Computed values

With PBEsol on HSE06 geometries, we obtain for an As vacancy defect paired with a Zn-on-Ga substitution in zinc-blende GaAs (F-43m) (charge +1, spin 1/2, about Cs symmetry, nucleus: As with 4 Ga at 2.45 to 2.47 Å, 2.46 Å from the atom with the most spin, mean of 2 alike) (remark: this charge is never the stable one; the isotropic part lacks core polarization; in a test radical the isotropic part was over 25% off the all-electron value) a ⁷⁵As isotropic hfcc of 15.9 MHz and an axial hyperfine interaction parameter b for ⁷⁵As (where A∥ = a + 2b) of 11.3 MHz.